First-principles data

Crystal, Space group, Case, Functional, Remark, Result
Li2MoSiN4(110), I-4, -, r²SCAN, -, ionization potential 6.41 eV
Ni2GaO4, Imma, -, r²SCAN, the magnetic order is undecided, net moment 0.14 μB per atom
PrZn3P3, P63/mmc, -, r²SCAN, -, energy of formation -0.72 eV per atom
TiTe5, Cmcm, -, r²SCAN+D4, -, density 5.87 g/cm³; energy above competing phases 4 meV/atom; states at Fermi level 0.10 per eV per atom
NiO2, Pbcn, -, r²SCAN+U+rVV10, -, volume 8.8 Å³ per atom
Ru4OsGa5Al5, I4, -, r²SCAN, -, theoretical band gap 0.00 eV
MgBeTe2, I-42d, -, HSE, -, volume 27.5 Å³ per atom
RhPdAl2, Fm-3m, "wavelength: 633, thickness: 10", GGA-PBEsol, -, yellowness b* 9; chroma C* 11; share of sunlight that a flat surface absorbs 38 %; transmittance of daylight through a film 10 nm thick 51 %; width of the hyperbolic range of photon energy 0.00 eV; contrast of the reflectance between polarisations at 633 nm 0 points
NiAs-type IrSn, -, -, r²SCAN+rVV10, -, energy of formation -0.26 eV per atom
Li5Cu12Al12, I-43m, "wavelength: 1240, thickness: 10", "r²SCAN, for the best-conducting or the mean polarisation", -, energy of the lowest plasmon for the best-conducting or the mean polarisation 14.68 eV
ordered AgIn0.5Al0.5O2, P-3m1, -, r²SCAN, -, volume 12.8 Å³ per atom
Pt2GeO6, Pnnm, -, r²SCAN, -, shear modulus 117 GPa; Young's modulus 301 GPa
Ca2Cu9Au, Pmmm, -, r²SCAN, -, energy of formation -0.18 eV per atom
K2ZnGeS4(201), C2/c, -, r²SCAN, -, surface energy 0.18 J/m²
ordered Ba0.5Ca0.5N2, C2/m, -, r²SCAN, -, density 4.13 g/cm³; energy above competing phases 32 meV/atom; cohesive energy 4.51 eV/atom; states at Fermi level 0.06 per eV per atom
ScGa, Cmcm, -, r²SCAN, -, shear modulus 52 GPa; Young's modulus 129 GPa
Ag2HgSiTe4, I-4, -, r²SCAN, -, volume 31.6 Å³ per atom
Os2AlSi2, I4/mmm, -, vdW-DF-cx, the magnetic order is undecided, largest atomic moment 0.30 μB; magnetisation 0.13 T; size of the spin polarisation at Fermi level 36 %; lead of parallel spins over the best other order 3 meV per magnetic atom
TaIrSn, F-43m, temperature: 300, r²SCAN, -, lattice thermal conductivity along c at 300 K by the Boltzmann equation in r2SCAN 21.47 W/(m K)
Ca5(BO3)3F, Cm, -, HSE, -, theoretical least direct gap 6.04 eV
Cs2CuNbTe4, Fddd, -, r²SCAN, -, density 4.76 g/cm³; energy above competing phases 2 meV/atom; cohesive energy 3.44 eV/atom
TmCuZnS3, P-1, -, r²SCAN+rVV10, -, volume 19.9 Å³ per atom
PtGeO4, P2/m, -, "r²SCAN, quasi-harmonic to first order", -, mean linear thermal expansion at 300 K by r2SCAN 5.0 10⁻⁶/K; mean linear thermal expansion from 300 to 1000 K by r2SCAN 6.6 10⁻⁶/K; mean Grüneisen parameter at 300 K by r2SCAN 1.26; thermal pressure coefficient at 300 K by r2SCAN 3.61 MPa/K
C17H50Br, P1, -, r²SCAN+rVV10, -, energy of formation -0.19 eV per atom
YZr2N3, P4/nmm, spin-orbit: if heavy, anisotropic Eliashberg theory in r²SCAN, -, "superconducting temperature by anisotropic Eliashberg theory in r2SCAN, with any correction for spin-orbit coupling 13.0 K"
ZnAl2GeN4, I-42m, -, r²SCAN, -, density 4.74 g/cm³; energy above competing phases 9 meV/atom; cohesive energy 4.94 eV/atom
CdZnSb4, P41, -, r²SCAN, -, bulk modulus 41 GPa
Al2WO6, P42/mnm, -, r²SCAN+U, -, density 6.40 g/cm³; energy above competing phases 4 meV/atom
ZnAl4ON4, R3m, -, r²SCAN, -, volume 10.7 Å³ per atom
MgAl2GeN4, Pmn2_1, -, HSE, -, energy of formation -1.06 eV per atom
Hf5Nb2N7, P-1, -, r²SCAN, -, energy of formation -1.70 eV per atom
SrZnOS, R3m, -, "r²SCAN with the gap of HSE06, with independent particles", -, film's extinction coefficient k at 193 nm 0.96; film's refractive index n at 193 nm 2.59